First-principles data

GeLi2MoN4 (No. 82) was studied in PBEsol+DMFT, where its calculated band gap equals 2.39 eV.
Within PET-MAD-S 1.6 (machine-learned potential), Mg5O6Zn (No. 123) (+3% (001) biaxial strain) is found to have an elastic strain energy of 15.63 meV/atom and a half-trace of the in-plane stress tensor (compression negative) of 8.265 GPa.
Within sX-LDA, InSc3SeTe5 (No. 160) is found to have a calculated min. direct gap of 1.351 eV.
Cu3O4P (No. 164) was studied in SG4, where its calculated min. direct gap equals 0.863 eV.